Relaxed structures from a DFT study of In on Ge's site in Ge4Se3S (P-1)

They can include metastable forms and reference structures, such as a clean host or a free molecule. Learned potentials proposed many of the starting structures, and made any amorphous part.

A periodic cell (Ge31InS8Se24, charge -1), relaxed in r2SCAN+rVV10:
64
Lattice="-11.7588 0.0165 -0.0215 3.5389 -2.9523 -10.8487 -3.7098 -11.5476 0.0072" pbc="T T T"
In -11.624 -13.512 -9.898
Ge -5.841 -13.491 -9.473
Ge -1.056 -7.695 -9.484
Ge -6.953 -7.64 -9.505
Ge -3.401 -10.62 -9.425
Ge -9.37 -10.494 -9.44
Ge -4.529 -4.795 -9.42
Ge 1.278 -4.727 -9.435
Se -8.368 -13.828 -9.179
Se -2.633 -13.79 -9.225
Se -5.928 -10.95 -9.226
Se -0.1 -10.767 -9.218
Se -3.557 -8.078 -9.223
Se -9.445 -7.97 -9.204
Se -7.038 -5.135 -9.175
Se -1.209 -5.145 -9.186
S -8.874 -10.912 -7.067
S -2.982 -10.932 -7.055
S -9.986 -5.08 -7.062
Se -6.501 -8.028 -7.017
Se -0.647 -7.949 -6.971
S -4.085 -5.182 -7.044
Se -7.631 -2.186 -6.988
Se -1.761 -2.222 -6.964
Ge -2.922 -13.363 -6.754
Ge -0.583 -10.527 -6.759
Ge -8.851 -13.329 -6.68
Ge -6.483 -10.572 -6.749
Ge -3.989 -7.596 -6.729
Ge -9.894 -7.48 -6.701
Ge -1.707 -4.77 -6.697
Ge -7.6 -4.686 -6.671
Ge -8.931 -1.21 -4.302
Ge -4.359 -9.747 -4.184
Ge -2.037 -6.951 -4.157
Ge -7.915 -6.914 -4.152
Ge -11.315 -3.983 -4.158
Ge -3.112 -1.144 -4.152
Ge -10.233 -9.727 -4.145
Ge -5.444 -3.933 -4.137
Se -10.158 -12.269 -3.833
Se -4.309 -12.271 -3.84
S -1.988 -9.358 -3.827
S -7.852 -9.329 -3.808
Se -11.276 -6.525 -3.844
Se -5.401 -6.475 -3.839
S -8.923 -3.607 -3.821
S -3.063 -3.558 -3.785
Se -10.75 -9.371 -1.654
Se -4.91 -9.33 -1.686
Se -11.825 -3.6 -1.668
Se -9.424 -0.69 -1.735
Se -2.467 -6.463 -1.641
Se -8.35 -6.447 -1.64
Se -5.975 -3.566 -1.645
Se -3.558 -0.663 -1.631
Ge -13.29 -9.728 -1.449
Ge -7.424 -9.677 -1.429
Ge -8.492 -3.909 -1.435
Ge -2.584 -3.932 -1.41
Ge -10.844 -6.846 -1.324
Ge -4.97 -6.818 -1.334
Ge -0.135 -1.061 -1.326
Ge -6.057 -1.037 -1.323

A periodic cell (Ge31InS8Se24, charge +1), relaxed in r2SCAN+rVV10:
64
Lattice="-11.7588 0.0165 -0.0215 3.5389 -2.9523 -10.8487 -3.7098 -11.5476 0.0072" pbc="T T T"
In -11.651 -13.56 -9.662
Ge -7.008 -7.577 -9.567
Ge -5.933 -13.423 -9.55
Ge -3.441 -10.593 -9.46
Ge -1.076 -7.716 -9.544
Ge -9.289 -10.518 -9.423
Ge 1.34 -4.86 -9.419
Ge -4.562 -4.772 -9.412
Se -2.54 -13.89 -9.333
Se -0.025 -10.908 -9.317
Se -5.971 -10.909 -9.22
Se -3.581 -8.063 -9.245
Se -9.476 -7.996 -9.207
Se -1.162 -5.188 -9.246
Se -8.464 -13.79 -9.148
Se -7.076 -5.039 -9.085
S -2.959 -10.982 -7.096
Se -6.524 -7.964 -7.072
S -4.053 -5.163 -7.065
Se -1.709 -2.249 -7.06
S -8.898 -10.879 -7.04
Se -0.667 -8.047 -7.029
S -10.017 -5.118 -7.037
Se -7.625 -2.198 -6.958
Ge -2.889 -13.396 -6.819
Ge -12.329 -10.59 -6.822
Ge -4.006 -7.582 -6.752
Ge -1.67 -4.79 -6.76
Ge -6.501 -10.502 -6.734
Ge -9.932 -7.548 -6.682
Ge -8.835 -13.289 -6.609
Ge -7.647 -4.72 -6.55
Ge -4.349 -9.726 -4.151
Ge -11.298 -3.949 -4.155
Ge -8.936 -1.188 -4.248
Ge -10.266 -9.719 -4.136
Ge -7.941 -6.896 -4.117
Ge -2.03 -6.933 -4.138
Ge -5.432 -3.927 -4.119
Ge -3.1 -1.135 -4.14
Se -5.414 -6.468 -3.861
Se -10.154 -12.264 -3.842
Se -4.275 -12.267 -3.803
S -7.889 -9.322 -3.812
Se -11.271 -6.492 -3.835
S -8.906 -3.6 -3.822
S -3.04 -3.544 -3.803
S -1.975 -9.351 -3.736
Se -4.928 -9.308 -1.69
Se -2.473 -6.433 -1.658
Se -9.346 -0.733 -1.71
Se -3.519 -0.66 -1.652
Se -10.806 -9.346 -1.604
Se -8.357 -6.458 -1.612
Se -5.952 -3.581 -1.631
Se -11.829 -3.522 -1.621
Ge -13.287 -9.783 -1.426
Ge -7.427 -9.672 -1.445
Ge -4.977 -6.786 -1.366
Ge -8.476 -3.918 -1.42
Ge -2.609 -3.895 -1.43
Ge -0.061 -1.03 -1.359
Ge -10.867 -6.802 -1.319
Ge -6.013 -1.048 -1.328

A periodic cell (Ge31InS8Se24, atomic moments summing to 0.7 μB), relaxed in r2SCAN+rVV10:
64
Lattice="-11.7588 0.0165 -0.0215 3.5389 -2.9523 -10.8487 -3.7098 -11.5476 0.0072" pbc="T T T"
In -11.682 -13.492 -9.786
Ge -5.879 -13.463 -9.506
Ge -1.072 -7.695 -9.517
Ge -6.972 -7.617 -9.529
Ge -3.419 -10.603 -9.434
Ge -9.323 -10.502 -9.44
Ge -4.541 -4.784 -9.418
Ge 1.308 -4.8 -9.435
Se -2.595 -13.841 -9.279
Se -0.059 -10.823 -9.267
Se -8.405 -13.807 -9.176
Se -5.944 -10.935 -9.223
Se -3.572 -8.067 -9.232
Se -9.457 -7.984 -9.206
Se -1.19 -5.162 -9.213
Se -7.05 -5.099 -9.142
S -2.968 -10.959 -7.067
S -8.881 -10.897 -7.061
S -4.071 -5.174 -7.055
S -9.996 -5.095 -7.058
Se -6.513 -7.999 -7.037
Se -0.658 -7.999 -7.003
Se -7.623 -2.194 -7.013
Se -1.729 -2.237 -7.007
Ge -2.897 -13.383 -6.78
Ge -12.334 -10.548 -6.798
Ge -8.839 -13.311 -6.667
Ge -6.488 -10.54 -6.744
Ge -3.997 -7.591 -6.736
Ge -9.915 -7.508 -6.699
Ge -1.691 -4.782 -6.723
Ge -7.614 -4.703 -6.635
Ge -8.938 -1.195 -4.269
Ge -4.35 -9.741 -4.16
Ge -11.31 -3.957 -4.15
Ge -10.25 -9.726 -4.14
Ge -7.93 -6.906 -4.138
Ge -2.034 -6.942 -4.143
Ge -5.44 -3.937 -4.13
Ge -3.107 -1.143 -4.144
Se -10.159 -12.27 -3.84
Se -4.291 -12.274 -3.811
S -1.979 -9.356 -3.768
S -7.872 -9.327 -3.806
Se -11.275 -6.502 -3.841
Se -5.409 -6.477 -3.848
S -8.916 -3.599 -3.825
S -3.053 -3.555 -3.789
Se -4.92 -9.319 -1.682
Se -9.383 -0.714 -1.719
Se -10.778 -9.356 -1.629
Se -8.358 -6.451 -1.63
Se -2.47 -6.449 -1.648
Se -11.829 -3.562 -1.639
Se -5.967 -3.573 -1.639
Se -3.545 -0.666 -1.642
Ge -13.282 -9.76 -1.427
Ge -7.428 -9.679 -1.434
Ge -8.488 -3.912 -1.432
Ge -2.599 -3.916 -1.415
Ge -10.859 -6.821 -1.324
Ge -4.975 -6.799 -1.347
Ge -6.041 -1.044 -1.328
Ge -0.096 -1.049 -1.334

A periodic cell (Ge31InS8Se24, charge -1), relaxed in r2SCAN+rVV10:
64
Lattice="-11.7588 0.0165 -0.0215 3.5389 -2.9523 -10.8487 -3.7098 -11.5476 0.0072" pbc="T T T"
Ge -11.777 -13.371 -9.565
Ge -5.909 -13.44 -9.558
Ge -9.357 -10.567 -9.476
Ge -6.96 -7.689 -9.528
Ge -1.049 -7.649 -9.484
Ge 1.355 -4.738 -9.463
Ge -3.448 -10.597 -9.392
Ge -4.514 -4.818 -9.449
Se -5.999 -10.912 -9.292
Se -1.164 -5.09 -9.272
Se -8.403 -13.834 -9.244
Se -2.521 -13.764 -9.225
Se -0.082 -10.904 -9.231
Se -9.457 -8.024 -9.231
Se -3.559 -8.04 -9.245
Se -7.027 -5.162 -9.242
S -8.857 -10.946 -7.094
S -4.054 -5.186 -7.078
S -9.934 -5.078 -7.103
Se -1.792 -2.219 -7.054
S -3.183 -10.911 -7.049
Se -6.5 -8.023 -7.031
Se -0.652 -7.818 -7.001
Se -7.61 -2.216 -7.045
Ge -6.447 -10.58 -6.79
Ge -3.979 -7.606 -6.755
Ge -1.67 -4.782 -6.768
Ge -7.552 -4.74 -6.758
Ge -8.801 -13.344 -6.74
Ge -3.021 -13.264 -6.72
Ge -9.927 -7.472 -6.738
In -12.276 -10.553 -6.395
Ge -10.225 -9.768 -4.179
Ge -7.883 -6.948 -4.151
Ge -11.299 -3.965 -4.161
Ge -8.962 -1.159 -4.215
Ge -4.416 -9.708 -4.125
Ge -2.053 -6.891 -4.142
Ge -5.434 -3.977 -4.136
Ge -3.134 -1.149 -4.149
Se -10.177 -12.289 -3.827
Se -4.331 -12.26 -3.837
S -7.804 -9.36 -3.796
S -2.026 -9.295 -3.779
Se -11.28 -6.497 -3.846
Se -5.381 -6.508 -3.8
S -8.917 -3.618 -3.813
S -3.057 -3.558 -3.787
Se -10.781 -9.358 -1.671
Se -11.838 -3.558 -1.668
Se -5.966 -3.593 -1.65
Se -9.435 -0.648 -1.689
Se -4.878 -9.36 -1.621
Se -8.337 -6.483 -1.642
Se -2.446 -6.435 -1.633
Se -3.553 -0.681 -1.642
Ge -13.297 -9.672 -1.429
Ge -7.404 -9.687 -1.423
Ge -8.486 -3.951 -1.448
Ge -2.595 -3.906 -1.411
Ge -10.836 -6.839 -1.329
Ge -4.927 -6.842 -1.251
Ge -6.045 -1.07 -1.315
Ge -0.161 -1.048 -1.336

A periodic cell (Ge31InS8Se24, charge +1), relaxed in r2SCAN+rVV10:
64
Lattice="-11.7588 0.0165 -0.0215 3.5389 -2.9523 -10.8487 -3.7098 -11.5476 0.0072" pbc="T T T"
Ge -11.796 -13.401 -9.706
Ge -5.855 -13.439 -9.482
Ge -9.301 -10.549 -9.541
Ge -1.062 -7.712 -9.478
Ge -6.933 -7.633 -9.543
Ge 1.35 -4.819 -9.453
Ge -3.439 -10.609 -9.354
Ge -4.485 -4.812 -9.405
Se -0.044 -10.926 -9.261
Se -9.438 -8.016 -9.269
Se -8.344 -13.824 -9.218
Se -2.515 -13.819 -9.237
Se -5.961 -10.913 -9.168
Se -3.558 -8.074 -9.177
Se -1.152 -5.183 -9.161
Se -7.008 -5.11 -9.213
Se -7.615 -2.146 -7.173
S -8.94 -10.9 -7.138
S -9.924 -5.146 -7.095
S -3.084 -11.001 -6.977
Se -6.537 -7.966 -7.028
Se -0.581 -7.978 -6.954
S -4.071 -5.153 -7.037
Se -1.735 -2.239 -6.994
Ge -9.842 -7.548 -6.765
Ge -8.831 -13.3 -6.745
Ge -6.547 -10.497 -6.678
Ge -4.018 -7.567 -6.687
Ge -1.69 -4.773 -6.661
Ge -7.564 -4.698 -6.724
Ge 0.766 -1.84 -6.735
In -12.309 -10.619 -6.624
Ge -12.652 -12.617 -4.151
Ge -10.259 -9.778 -4.153
Ge -4.384 -9.744 -4.153
Ge -7.922 -6.921 -4.177
Ge -2.04 -6.895 -4.144
Ge -5.437 -3.963 -4.134
Ge 0.415 -3.925 -4.138
Ge -3.12 -1.165 -4.132
Se -11.278 -6.457 -3.858
S -8.936 -3.458 -3.876
Se -10.15 -12.301 -3.804
Se -4.315 -12.278 -3.81
S -7.899 -9.36 -3.842
S -2.009 -9.317 -3.798
Se -5.407 -6.507 -3.838
S -3.051 -3.58 -3.788
Se -4.922 -9.366 -1.665
Se -10.783 -9.33 -1.707
Se -8.356 -6.409 -1.679
Se -11.84 -3.574 -1.659
Se -9.442 -0.64 -1.722
Se -2.478 -6.46 -1.643
Se -5.967 -3.591 -1.635
Se -3.554 -0.679 -1.628
Ge -13.3 -9.649 -1.458
Ge -8.49 -3.875 -1.472
Ge -7.443 -9.692 -1.439
Ge -10.847 -6.792 -1.365
Ge -2.603 -3.926 -1.403
Ge -4.983 -6.838 -1.323
Ge -6.043 -1.071 -1.296
Ge -0.179 -1.066 -1.321

A periodic cell (Ge31InS8Se24, atomic moments summing to 0.7 μB), relaxed in r2SCAN+rVV10:
64
Lattice="-11.7588 0.0165 -0.0215 3.5389 -2.9523 -10.8487 -3.7098 -11.5476 0.0072" pbc="T T T"
Ge -11.787 -13.392 -9.641
Ge -5.875 -13.442 -9.513
Ge -9.327 -10.551 -9.518
Ge -6.946 -7.657 -9.541
Ge -1.054 -7.689 -9.477
Ge 1.35 -4.781 -9.455
Ge -3.427 -10.611 -9.361
Ge -4.5 -4.814 -9.428
Se -9.45 -8.015 -9.254
Se -8.369 -13.827 -9.229
Se -2.518 -13.795 -9.232
Se -5.966 -10.913 -9.221
Se -0.061 -10.917 -9.239
Se -3.556 -8.064 -9.206
Se -7.02 -5.132 -9.231
Se -1.161 -5.144 -9.218
S -8.906 -10.916 -7.122
S -4.065 -5.168 -7.056
S -9.932 -5.11 -7.098
Se -7.616 -2.177 -7.118
S -3.118 -10.966 -7
Se -6.522 -7.992 -7.031
Se -0.612 -7.893 -6.972
Se -1.76 -2.23 -7.017
Ge -9.876 -7.509 -6.752
Ge -8.823 -13.317 -6.744
Ge -2.972 -13.34 -6.72
Ge -6.51 -10.536 -6.734
Ge -4.005 -7.583 -6.719
Ge -1.681 -4.772 -6.72
Ge -7.559 -4.716 -6.748
In -12.29 -10.569 -6.538
Ge -12.682 -12.656 -4.151
Ge -10.25 -9.765 -4.154
Ge -7.908 -6.927 -4.166
Ge -2.04 -6.905 -4.151
Ge -4.385 -9.738 -4.149
Ge -5.434 -3.971 -4.14
Ge 0.432 -3.953 -4.138
Ge -3.122 -1.165 -4.143
Se -11.276 -6.479 -3.85
Se -10.171 -12.29 -3.815
Se -4.318 -12.278 -3.821
S -7.864 -9.353 -3.826
S -2.004 -9.321 -3.792
Se -5.397 -6.508 -3.824
S -3.051 -3.576 -3.79
S -8.933 -3.527 -3.841
Se -4.901 -9.367 -1.653
Se -10.782 -9.338 -1.68
Se -8.347 -6.437 -1.662
Se -11.84 -3.569 -1.661
Se -9.442 -0.65 -1.681
Se -2.461 -6.453 -1.643
Se -5.968 -3.589 -1.648
Se -3.555 -0.675 -1.64
Ge -8.488 -3.907 -1.456
Ge -13.297 -9.662 -1.441
Ge -7.425 -9.687 -1.436
Ge -2.6 -3.921 -1.408
Ge -10.842 -6.807 -1.347
Ge -4.956 -6.843 -1.297
Ge -6.044 -1.068 -1.309
Ge -0.177 -1.06 -1.321

A periodic cell (Ge31InS8Se24, charge -1), relaxed in r2SCAN+rVV10:
64
Lattice="-11.7588 0.0165 -0.0215 3.5389 -2.9523 -10.8487 -3.7098 -11.5476 0.0072" pbc="T T T"
Ge -11.752 -13.441 -9.579
Ge -6.977 -7.669 -9.555
Ge -5.877 -13.446 -9.531
Ge -9.321 -10.571 -9.454
Ge -1.083 -7.647 -9.512
Ge -4.558 -4.783 -9.496
Ge 1.345 -4.788 -9.454
Ge -3.434 -10.565 -9.449
Se -8.381 -13.802 -9.232
Se -2.488 -13.81 -9.219
Se -5.949 -10.912 -9.225
Se -0.073 -10.934 -9.224
Se -9.47 -8.041 -9.228
Se -3.58 -8.033 -9.219
Se -7.067 -5.149 -9.222
Se -1.177 -5.121 -9.216
S -8.852 -10.934 -7.073
S -2.983 -10.923 -7.067
S -9.962 -5.133 -7.087
S -4.09 -5.146 -7.095
Se -7.579 -2.234 -7.077
Se -6.535 -7.996 -7.044
Se -0.662 -7.968 -7.013
Se -1.766 -2.202 -7.034
Ge -8.765 -13.35 -6.725
Ge -2.924 -13.322 -6.68
Ge -6.473 -10.535 -6.734
Ge -0.615 -10.549 -6.7
Ge -9.908 -7.539 -6.72
Ge -4.026 -7.55 -6.721
Ge -7.572 -4.76 -6.727
Ge -1.715 -4.742 -6.724
In -12.811 -12.577 -4.42
Ge -6.882 -12.654 -4.097
Ge -10.157 -9.767 -4.131
Ge -4.362 -9.732 -4.133
Ge -7.932 -6.907 -4.098
Ge -2.055 -6.938 -4.121
Ge -11.28 -4.016 -4.149
Ge -5.479 -3.918 -4.114
Se -10.058 -12.259 -3.847
Se -4.335 -12.259 -3.817
S -7.798 -9.328 -3.77
S -1.982 -9.335 -3.775
Se -11.302 -6.546 -3.835
Se -5.42 -6.469 -3.834
S -8.932 -3.725 -3.846
S -3.094 -3.527 -3.799
Se -11.857 -3.567 -1.666
Se -10.75 -9.379 -1.643
Se -4.866 -9.332 -1.641
Se -8.343 -6.479 -1.595
Se -2.477 -6.427 -1.626
Se -6.004 -3.568 -1.637
Se -9.444 -0.652 -1.601
Se -3.526 -0.674 -1.591
Ge -8.54 -3.918 -1.505
Ge -13.281 -9.707 -1.396
Ge -7.38 -9.687 -1.389
Ge -2.616 -3.892 -1.433
Ge -6.051 -1.027 -1.367
Ge -10.84 -6.863 -1.326
Ge -4.967 -6.808 -1.328
Ge -0.152 -1.045 -1.308

A periodic cell (Ge31InS8Se24, charge +1), relaxed in r2SCAN+rVV10:
64
Lattice="-11.7588 0.0165 -0.0215 3.5389 -2.9523 -10.8487 -3.7098 -11.5476 0.0072" pbc="T T T"
Ge -6.967 -7.664 -9.561
Ge -11.74 -13.443 -9.513
Ge -5.837 -13.438 -9.51
Ge -9.334 -10.56 -9.453
Ge -3.469 -10.545 -9.501
Ge -1.093 -7.7 -9.501
Ge -4.499 -4.791 -9.457
Ge 1.362 -4.836 -9.416
Se -8.337 -13.798 -9.222
Se -5.974 -10.915 -9.247
Se -9.476 -8.027 -9.244
Se -3.599 -8.019 -9.24
Se -1.15 -5.173 -9.194
Se -7.025 -5.139 -9.227
Se -2.473 -13.832 -9.147
Se -0.09 -10.938 -9.099
S -8.865 -10.92 -7.091
S -3.077 -10.899 -7.104
S -9.942 -5.179 -7.072
S -4.058 -5.134 -7.071
Se -0.675 -8.054 -6.961
Se -6.541 -7.982 -7.044
Se -7.554 -2.258 -7.042
Se -1.689 -2.202 -6.968
Ge -8.764 -13.328 -6.736
Ge -2.919 -13.283 -6.719
Ge -0.732 -10.556 -6.679
Ge -6.485 -10.521 -6.748
Ge -9.875 -7.595 -6.739
Ge -4.022 -7.554 -6.728
Ge -7.554 -4.802 -6.731
Ge -1.674 -4.775 -6.701
In -12.782 -12.6 -4.274
Ge -7.925 -6.904 -4.186
Ge -5.432 -3.95 -4.167
Ge -3.042 -1.186 -4.21
Ge -10.228 -9.689 -4.148
Ge -4.346 -9.735 -4.098
Ge -2.054 -6.943 -4.115
Ge 0.393 -3.991 -4.11
Se -10.134 -12.221 -3.946
Se -5.407 -6.495 -3.868
S -9.004 -3.607 -3.896
S -7.857 -9.316 -3.835
Se -11.31 -6.494 -3.828
S -3.041 -3.585 -3.802
Se -4.214 -12.267 -3.738
S -1.984 -9.353 -3.695
Se -8.352 -6.417 -1.677
Se -5.987 -3.551 -1.689
Se -3.549 -0.67 -1.705
Se -10.755 -9.352 -1.647
Se -4.925 -9.329 -1.638
Se -2.505 -6.452 -1.621
Se -11.855 -3.581 -1.634
Se -9.451 -0.632 -1.62
Ge -7.436 -9.687 -1.47
Ge -8.52 -3.877 -1.506
Ge -5.01 -6.799 -1.368
Ge -2.625 -3.916 -1.414
Ge -6.053 -1.025 -1.441
Ge -13.266 -9.664 -1.322
Ge -10.837 -6.818 -1.32
Ge -0.158 -1.08 -1.209

A periodic cell (Ge31InS8Se24, atomic moments summing to 0.7 μB), relaxed in r2SCAN+rVV10:
64
Lattice="-11.7588 0.0165 -0.0215 3.5389 -2.9523 -10.8487 -3.7098 -11.5476 0.0072" pbc="T T T"
Ge -6.975 -7.669 -9.563
Ge -11.75 -13.444 -9.547
Ge -5.859 -13.445 -9.526
Ge -9.325 -10.572 -9.456
Ge -3.452 -10.56 -9.479
Ge -1.092 -7.677 -9.512
Ge -4.532 -4.793 -9.481
Ge 1.353 -4.825 -9.436
Se -8.363 -13.805 -9.234
Se -2.483 -13.832 -9.191
Se -5.962 -10.915 -9.239
Se -0.08 -10.938 -9.172
Se -9.475 -8.041 -9.242
Se -3.59 -8.033 -9.227
Se -1.164 -5.151 -9.207
Se -7.05 -5.144 -9.234
S -8.862 -10.931 -7.084
S -3.026 -10.918 -7.09
S -9.955 -5.162 -7.08
S -4.081 -5.141 -7.088
Se -7.568 -2.249 -7.058
Se -6.544 -7.991 -7.05
Se -0.669 -8.021 -6.993
Se -1.726 -2.208 -7.005
Ge -8.764 -13.344 -6.735
Ge -2.925 -13.313 -6.715
Ge -0.662 -10.559 -6.701
Ge -6.481 -10.53 -6.744
Ge -9.894 -7.576 -6.736
Ge -4.032 -7.551 -6.724
Ge -7.564 -4.788 -6.735
Ge -1.702 -4.763 -6.716
In -12.757 -12.631 -4.349
Ge -10.192 -9.728 -4.154
Ge -11.32 -4.017 -4.164
Ge -4.353 -9.741 -4.112
Ge -2.049 -6.959 -4.121
Ge -7.932 -6.903 -4.143
Ge -5.463 -3.926 -4.131
Ge -3.109 -1.141 -4.143
Se -10.082 -12.243 -3.905
Se -5.417 -6.475 -3.858
S -8.961 -3.686 -3.879
Se -4.278 -12.271 -3.78
S -7.828 -9.321 -3.811
Se -11.299 -6.537 -3.836
S -3.074 -3.552 -3.8
S -1.98 -9.361 -3.737
Se -10.746 -9.379 -1.653
Se -11.856 -3.591 -1.668
Se -6 -3.562 -1.654
Se -4.897 -9.33 -1.639
Se -8.349 -6.454 -1.638
Se -2.493 -6.444 -1.631
Se -9.443 -0.663 -1.642
Se -3.543 -0.671 -1.641
Ge -8.535 -3.901 -1.506
Ge -13.262 -9.706 -1.364
Ge -7.411 -9.681 -1.437
Ge -4.992 -6.802 -1.357
Ge -2.62 -3.911 -1.428
Ge -6.06 -1.025 -1.403
Ge -10.839 -6.856 -1.323
Ge -0.152 -1.084 -1.269

A periodic cell (Ge31InS8Se24, charge +1), relaxed in r2SCAN+rVV10 with forces of up to 0.11 eV/Å left:
64
Lattice="-11.7588 0.0165 -0.0215 3.5389 -2.9523 -10.8487 -3.7098 -11.5476 0.0072" pbc="T T T"
Ge -11.831 -13.403 -9.78
Ge -9.315 -10.518 -9.59
Ge -5.876 -13.445 -9.467
Ge -6.963 -7.599 -9.544
Se -0.07 -10.907 -9.406
Ge -1.061 -7.732 -9.445
Ge -4.508 -4.796 -9.391
Ge 1.342 -4.829 -9.444
Se -2.54 -13.823 -9.262
Ge -3.448 -10.623 -9.326
Se -9.466 -7.988 -9.277
Se -8.361 -13.814 -9.184
Se -3.56 -8.09 -9.165
Se -1.157 -5.202 -9.155
Se -7.035 -5.077 -9.182
Se -5.972 -10.918 -9.142
Se -7.65 -2.074 -7.198
S -9.014 -10.867 -7.15
S -9.952 -5.134 -7.078
S -3.05 -11.025 -6.957
Se -6.553 -7.949 -7.024
S -4.083 -5.157 -7.026
Se -1.734 -2.251 -6.984
Se -0.57 -8.036 -6.924
In -12.244 -10.696 -6.779
Ge -9.833 -7.546 -6.752
Ge -8.877 -13.256 -6.71
Ge -6.601 -10.473 -6.669
Ge -4.031 -7.569 -6.677
Ge -1.701 -4.786 -6.659
Ge -7.608 -4.653 -6.694
Ge 0.774 -1.874 -6.741
Ge -4.33 -9.773 -4.188
Ge -1.997 -6.937 -4.167
Ge -12.684 -12.633 -4.124
Ge -10.253 -9.726 -4.113
Ge -7.917 -6.898 -4.138
Ge -5.44 -3.952 -4.126
Ge 0.439 -3.952 -4.136
Ge -3.113 -1.165 -4.132
Se -11.242 -6.482 -3.851
Se -10.165 -12.275 -3.816
Se -4.3 -12.301 -3.82
S -1.961 -9.358 -3.798
S -7.883 -9.333 -3.822
Se -5.4 -6.496 -3.845
S -3.051 -3.577 -3.794
S -8.922 -3.488 -3.849
Se -4.895 -9.369 -1.694
Se -10.762 -9.336 -1.653
Se -2.455 -6.47 -1.667
Se -11.83 -3.584 -1.656
Se -9.426 -0.665 -1.678
Se -8.333 -6.417 -1.64
Se -5.957 -3.576 -1.629
Se -3.545 -0.681 -1.632
Ge -8.475 -3.881 -1.452
Ge -13.28 -9.673 -1.447
Ge -7.41 -9.691 -1.433
Ge -2.593 -3.938 -1.417
Ge -10.83 -6.795 -1.348
Ge -4.956 -6.842 -1.334
Ge -6.037 -1.054 -1.315
Ge -0.171 -1.075 -1.329

A periodic cell (Ge71InS18Se54, charge -1), relaxed in r2SCAN+rVV10:
144
Lattice="7.2487 8.5952 -10.8559 7.1351 8.7137 10.8612 10.3895 -8.62 10.8881" pbc="T T T"
S 5.492 6.4 -7.059
Ge 7.882 6.783 -6.73
Ge 10.332 9.755 -6.727
Ge 7.533 4.644 -4.109
Ge 13.43 4.631 -4.098
Ge 10.006 7.606 -4.113
Ge 12.333 10.412 -4.114
Se 10.065 5.055 -3.842
S 12.397 7.985 -3.786
Se 4.675 2.184 -1.63
Se 10.558 2.179 -1.625
Se 7.114 5.063 -1.609
Se 12.987 5.077 -1.61
Se 9.479 7.947 -1.622
Se 11.906 10.857 -1.618
Ge 13.916 1.833 -1.402
Ge 2.148 1.869 -1.425
Ge 8.032 1.861 -1.409
Ge 6.948 7.608 -1.433
Ge 12.835 7.622 -1.416
Ge 11.76 13.407 -1.435
Ge 4.598 4.717 -1.335
Ge 10.475 4.712 -1.336
Ge 9.396 10.483 -1.337
Ge 6.027 1.076 1.353
Ge 11.887 1.065 1.356
Ge 17.782 1.11 1.363
Ge 8.483 3.917 1.447
Ge 10.852 6.829 1.372
Ge 16.739 6.853 1.42
Ge 15.646 12.616 1.367
Ge 14.353 3.89 1.529
Ge 13.294 9.692 1.456
Se 3.516 0.72 1.635
Se 9.381 0.687 1.638
Se 5.952 3.605 1.638
Se 11.784 3.595 1.614
Se 8.338 6.465 1.641
Se 10.761 9.367 1.647
Se 16.619 9.419 1.617
Se 13.133 12.238 1.642
Se 15.538 15.152 1.637
Se 15.269 0.708 1.658
Se 17.707 3.603 1.654
Se 14.223 6.455 1.657
S 4.113 -2.186 3.808
S 9.996 -2.222 3.823
S 3.037 3.582 3.802
S 8.907 3.562 3.811
S 7.835 9.341 3.798
S 13.736 9.326 3.819
Se 6.433 0.733 3.86
Se 12.274 0.697 3.865
Se 18.198 0.706 3.885
S 14.61 3.551 3.865
Se 5.367 6.502 3.853
Se 11.262 6.481 3.869
Se 17.111 6.662 3.9
Se 10.164 12.274 3.851
Se 16.039 12.286 3.865
Ge 6.496 -1.815 4.144
Ge 12.378 -1.839 4.147
Ge 8.962 1.145 4.135
Ge 14.78 1.185 4.149
Ge 5.417 3.945 4.126
Ge 11.32 3.92 4.113
Ge 7.891 6.912 4.126
Ge 13.798 6.896 4.131
Ge 10.221 9.721 4.13
Ge 16.132 9.704 4.124
Ge 12.692 12.695 4.127
Ge 18.555 12.698 4.142
Ge 19.602 6.972 4.152
In 17.275 3.905 4.505
Ge 10.965 1.807 6.747
Ge 16.89 1.782 6.703
Ge 19.332 4.729 6.716
Ge 7.551 4.788 6.748
Ge 9.883 7.585 6.742
Ge 18.233 10.54 6.747
Ge 12.354 10.551 6.743
Ge 12.052 -3.966 6.756
Ge 8.645 -1.006 6.751
Ge 14.55 -1.02 6.751
Ge 13.4 4.786 6.754
Ge 15.741 7.611 6.759
Se 8.704 -3.553 7.049
Se 14.579 -3.571 7.041
Se 7.61 2.232 7.014
Se 13.486 2.227 7.033
Se 19.398 2.197 7.04
Se 12.41 7.998 7.029
Se 18.281 7.992 7.039
S 16.93 -0.698 7.092
S 11.03 -0.617 7.08
S 21.763 5.135 7.088
S 9.942 5.164 7.075
S 15.776 5.193 7.1
S 14.734 10.929 7.081
S 20.619 10.918 7.087
Se 9.196 -6.436 9.244
Se 11.629 -3.524 9.248
Se 13.999 -0.657 9.242
Se 8.111 -0.645 9.236
Se 10.526 2.259 9.24
Se 16.421 2.261 9.226
Se 7.04 5.13 9.242
Se 12.89 5.126 9.249
Se 18.77 5.101 9.23
Se 9.446 8.04 9.235
Se 15.322 8.032 9.256
Se 21.208 8.002 9.252
Ge 10.365 4.801 9.446
Ge 11.473 -0.98 9.452
Ge 8.017 1.891 9.52
Ge 13.922 1.877 9.53
Ge 16.255 4.789 9.466
Ge 18.7 7.63 9.537
Ge 6.938 7.667 9.52
Ge 12.811 7.66 9.534
Ge 9.125 -3.904 9.575
Ge 15.329 -1.777 12.241
Ge 14.268 4.012 12.23
Ge 20.149 3.997 12.234
Ge 12.939 -4.669 12.298
Ge 11.895 1.131 12.296
Ge 17.792 1.084 12.313
Ge 10.808 6.892 12.297
Ge 16.697 6.861 12.314
Ge 22.579 6.885 12.324
Se 12.821 -2.116 12.519
Se 15.267 0.764 12.513
Se 17.639 3.628 12.518
Se 11.757 3.672 12.501
Se 14.175 6.541 12.517
Se 20.051 6.529 12.519
S 12.357 0.793 14.67
Se 14.681 3.672 14.735
Ge 14.738 1.124 15
Ge 17.205 4.072 15.01
Ge 14.406 -1.051 17.611
Ge 16.856 1.937 17.617
Se 16.929 -0.614 17.897
S 19.24 2.324 17.95
